When rock-salt SnSe [Fm-3m] (+2.25% biaxial strain in the (111) plane, other dimensions held) is calculated with revM06, the elastic strain energy is 5.073 meV atom⁻¹ and the direction-averaged in-plane stress σ$_{ip}$ (positive for tension) is 2.344 GPa.

We ran PBEsol on moganite (silicon dioxide) (ε_[100] = -3%, uniaxial) and found that its elastic strain energy is 3.100 meV atom⁻¹ and its tension-positive uniaxial stress is -2.202 GPa.

We ran PET-OMat-S (machine-learned potential) on hexagonal Ba5 Ga5 Sn1 [P$\bar{6}$m2, no. 187] (+1.2% equibiaxial strain in (0001)) and found that its elastic strain energy is 1.656 meV atom⁻¹ and its direction-averaged in-plane stress σ$_{ip}$ (positive for tension) is 0.646 GPa.

We ran PBEsol on HfTi3O8 [Cm] (+2% biaxial strain in the (001) plane, other dimensions held) and found that its elastic strain energy is 11.07 meV atom⁻¹ and its direction-averaged in-plane stress σ$_{ip}$ (positive for tension) is 7.436 GPa.

When wurtzite InSb [P63mc] (-1.2% uniaxial strain along [0001]) is calculated with LDA, the elastic strain energy is 1.528 meV atom⁻¹ and the tension-positive uniaxial stress is -1.009 GPa.

When trigonal Al3 As2 Ga3 Sb4 [P3m1, no. 156] (-2.4% equibiaxial strain in (10$\bar{1}$0)) is calculated with PET-OMat-S+D3(BJ) (machine-learned potential), the elastic strain energy is 11.11 meV atom⁻¹ and the direction-averaged in-plane stress σ$_{ip}$ (positive for tension) is -2.778 GPa.

When B1 scandium mononitride (+1.5% equibiaxial strain in (110)) is calculated with r2SCAN, the elastic strain energy is 7.767 meV atom⁻¹ and the direction-averaged in-plane stress σ$_{ip}$ (positive for tension) is 7.120 GPa.

We ran MACE-MPA-0 (machine-learned potential) on tetragonal Hf3 O8 Zr1 [P$\bar{4}$m2, no. 115] (-1% equibiaxial strain in (110)) and found that its elastic strain energy is 2.893 meV atom⁻¹ and its direction-averaged in-plane stress σ$_{ip}$ (positive for tension) is -4.174 GPa.

When trigonal silicon carbide (SiC) [P3m1, no. 156] (+1% equibiaxial strain in (11$\bar{2}$0)) is calculated with MACE-MPA-0 (machine-learned potential), the elastic strain energy is 3.416 meV atom⁻¹ and the direction-averaged in-plane stress σ$_{ip}$ (positive for tension) is 5.106 GPa.

When orthorhombic Ge1 Sn1 [Amm2, no. 38] (ε_[100] = -1%, uniaxial) is calculated with PET-OMAD-S (machine-learned potential), the elastic strain energy is 0.058 meV atom⁻¹ and the tension-positive uniaxial stress is -0.036 GPa.

We ran SevenNet-0 (machine-learned potential) on Sn5Pb3Si2 [Imm2] (-4.5% biaxial strain in the (010) plane, other dimensions held) (remark: doubtful: it relaxed to a cell whose proportions differ from the given one's by over 8%) and found that its elastic strain energy is 41.13 meV atom⁻¹ and its direction-averaged in-plane stress σ$_{ip}$ (positive for tension) is -4.557 GPa.

When orthorhombic Co1 Si1 V1 [Pnma, no. 62] (+1% equibiaxial strain in (010)) is calculated with MACE-MPA-0 (machine-learned potential), the elastic strain energy is 1.543 meV atom⁻¹ and the direction-averaged in-plane stress σ$_{ip}$ (positive for tension) is 1.906 GPa.

We ran PBEsol on trigonal Cd2 Se1 Te1 [P3m1, no. 156] (under biaxial strain of +3% in the (11$\bar{2}$0) plane, other dimensions fixed) and found that its elastic strain energy is 16.09 meV atom⁻¹ and its direction-averaged in-plane stress σ$_{ip}$ (positive for tension) is 2.721 GPa.

We ran PET-MAD-S 1.6 (machine-learned potential) on monoclinic Cr1 Mo3 V8 [C2/m, no. 12] (+1% equibiaxial strain in (100)) and found that its elastic strain energy is 2.136 meV atom⁻¹ and its direction-averaged in-plane stress σ$_{ip}$ (positive for tension) is 2.421 GPa.

When tetragonal Au1 Co2 Sn1 [P4/mmm, no. 123] (+2% equibiaxial strain in (100)) is calculated with r2SCAN (remark: doubtful), the elastic strain energy is 4.841 meV atom⁻¹ and the direction-averaged in-plane stress σ$_{ip}$ (positive for tension) is 2.555 GPa.

When Ba3Mg6Pt3Ag2Au [Fmm2] (-3% biaxial strain in the (010) plane) is calculated with PET-OMAD-S (machine-learned potential), the elastic strain energy is 11.49 meV atom⁻¹ and the direction-averaged in-plane stress σ$_{ip}$ (positive for tension) is -2.565 GPa.

When SnGe2C3Si2 [P1] (+2.4% biaxial strain in the (001) plane) is calculated with r2SCAN, the elastic strain energy is 12.87 meV atom⁻¹ and the direction-averaged in-plane stress σ$_{ip}$ (positive for tension) is 5.886 GPa.

We ran GFN1-xTB (tight binding) on Pt8Al [I4/mmm] (-1% uniaxial strain along [001]) and found that its elastic strain energy is 0.425 meV atom⁻¹ and its tension-positive uniaxial stress is -0.909 GPa.

When monoclinic Br1 Cl6 K1 [C2/m, no. 12] (applied [100]–[010] shear of +3%) is calculated with PET-MAD-S 1.6 (machine-learned potential), the elastic strain energy is 0.284 meV atom⁻¹ and the τ$_{shear}$ is 0.090 GPa.

When trigonal S7 Sn4 Te1 [P3m1, no. 156] (+3% equibiaxial strain in (0001)) is calculated with r²SCAN+D3(BJ), the elastic strain energy is 18.48 meV atom⁻¹ and the direction-averaged in-plane stress σ$_{ip}$ (positive for tension) is 3.848 GPa.

We ran r2SCAN on tetragonal Ag12 Cu1 In3 [P4/mmm, no. 123] (uniaxial strain ∥ [110]: +2.4%, transverse dimensions constant) (remark: doubtful) and found that its elastic strain energy is 4.552 meV atom⁻¹.

We ran PBEsol on tetragonal Ba2 S2 Te2 Zr1 [I4/mmm, no. 139] (ε_[001] = +1.5%, uniaxial) and found that its elastic strain energy is 1.511 meV atom⁻¹ and its tension-positive uniaxial stress is 1.075 GPa.

When FeCo8 [I4/mmm] (+2% uniaxial strain along [100], other dimensions held) is calculated with EAM (force field), the elastic strain energy is 3.629 meV atom⁻¹ and the tension-positive uniaxial stress is 5.001 GPa.

We ran PET-MAD-S 1.6+D3(BJ) (machine-learned potential) on CaBi2O6 [P-31m] (-1% biaxial strain in the (10-10) plane) and found that its elastic strain energy is 1.219 meV atom⁻¹ and its direction-averaged in-plane stress σ$_{ip}$ (positive for tension) is -1.373 GPa.